Calculated properties

a 3-atom Zn cluster supported on H-covered Ru(0001) (one full layer of H, all in fcc hollows) (lowest-energy structure found, unreacted with the surface) was studied in PBEsol (remark: the same calculation in r2SCAN+rVV10 missed its lab check), where its E_b = [n E_adatom/slab − E_cluster/slab − (n − 1) E_slab]/n equals 0.45 eV, its formation energy per atom with respect to bulk metal equals 0.44 eV and its E_b/n relative to isolated gas-phase atoms (positive = bound) equals 1.14 eV.

N$_2$H$_4$* dissociation to 2 NH$_2$* on Mo(321) pre-covered with 10.8 F atoms/nm² (slab area 1.11 × 10⁻¹⁴ cm² per cell) was studied in r²SCAN+rVV10//rev-vdW-DF2 (remark: not checked against measurements; the layer rearranges into a higher form than its reference, and a lower one may exist), where its energy change of the surface reaction, each species adsorbed on its own equals -2.19 eV.

Within ωB97M-V with measured sublimation enthalpies and rev-vdW-DF2's formation energy of the solid, the reaction MoCl5(g) + 11/3 SiH3CH3(g) → MoSi2(s) + 5/3 SiCl3CH3(g) + 9/2 H2(g) + 2 CH4(g) (remark: this method missed its lab check) is found to have an enthalpy of reaction at 298 K of -7.66 eV.

P42/nmc ZrO2 containing 3.12 cation% Sr, compensating O vacancies on 1.56% and further uncompensated O vacancies on 3.12% of the O sites (fully relaxed Zr31SrO61 supercell, one special quasi-random structure) was studied in PBEsol (remark: the same calculation in r2SCAN+rVV10 missed its lab check; the tetragonal cell has distorted in this method), where its E − E_Pca2_1 equals 4.5 meV per formula unit.

An O atom (neighbours Zn at 1.92 Å (which has 4 O), Zn at 2.03 Å (5 O), Zn at 2.08 Å (4 O), In at 2.24 Å (6 O)) in a-InGaZnO (In:Ga:Zn = 1:3:6) (quenched sample no. 5, free of defects, convolved with a 1 eV broadening function, energies calibrated on the observed peak of ZnO) was studied in r²SCAN with half a core hole (remark: not checked against measurements; a learned potential made the glass), where its O K-edge absorption intensity at the top of peak 1 of 2 (as a cross section) equals 0.96 Mb and its X-ray absorption cross-section σ at the 2nd of 2 O K-edge peaks equals 1.25 Mb.

Within HSE06, interstitial H near the a-La2O3/a-SiO2 interface (1.6 Å deep in the a-La2O3 layer measured from interface 1, with bonds to 1 La and 1 O when charged +1, and to 3 La when charged -1) (remark: one site in one model; the H stays a proton, with its electrons on the stack's own atoms; not converged with the cell's size; its depth differs with its charge; this method missed its lab check) is found to have an effective Hubbard correlation energy U of the defect at charge 0 of -3.18 eV.

Within LAK on r²SCAN geometries, InGaZnO4 (space group R3m) with 6.25% Sc substitution on the Zn sublattice (7.7×10²⁰ cm⁻³) (layered Ga/Zn ordering, periodically repeated neutral impurities, r2SCAN lattice of the pure host crystal, spin-orbit coupling not included) (remark: the same calculation in HSE06 missed its lab check) is found to have a Burstein–Moss shift of the undoped host at the same electron concentration in the rigid-band approximation of 0.979 eV, an electron optical mass (pristine host, rigid-band model, same carrier concentration) of 0.394 m_0 and an unscreened free-carrier plasma energy from rigid filling of the undoped host's conduction bands to the same electron concentration of 1.64 eV.

N on O's site next to Sr on La's site in hexagonal La2O3 (P-3m1) (charge +3, spin 1/2, on the O site with 4 La at a mean 2.39 Å, about C1 symmetry, nucleus: N with 2 O at 1.35 Å, 1 Sr at 2.66 Å and 3 La at 2.68 to 3.29 Å, part of the defect and with the most spin) was studied in r²SCAN on HSE06 geometries (remark: in a test radical the isotropic part was over 25% off the all-electron value), where its isotropic ¹⁴N hfcc equals 49.4 MHz and its ¹⁴N dipolar HFCC A_dip (A∥ = A_iso + 2A_dip) equals 35.1 MHz.